Computed values

| formula | space group | system | method | result |
|---|---|---|---|---|
| I6Na2PbSr | No. 146 | - | HSE06 | calculated minimum direct band gap 4.236 eV; direction-averaged hole mass m_h (harmonic mean) 1.756 m_e |
| AlTe (aluminum monotelluride) | No. 166 | -1.5% biaxial strain parallel to (0001) | LDA | calculated minimum direct band gap 1.688 eV |